DFT results

reaction RhCp(CO)2* → Rh(CO)2* + (Cp)* on Rh(111) by rev-vdW-DF2 (remark: it probably has a faster way to split; DFT didn't follow the whole path) => Rh–C distance in the transition state, breaking bond 2.20 Å, modulus of the imaginary harmonic frequency of the transition structure on a rigid slab 64 cm⁻¹, Bader charge on the adsorbate in the transition state (net) -0.17 e, ZPE(TS) − ZPE(reactant state) -0.07 eV